Simulation summary

TaAl3 (I4/mmm), D022 structure, under a constant hydrostatic pressure of 8 GPa, in tension along [001], other stresses relaxed, stress and strain counted from the hydrostatic state
functional: r²SCAN
transverse strain ε⊥ orthogonal to [100] and the load under an applied tensile strain of 15%: -1.7 %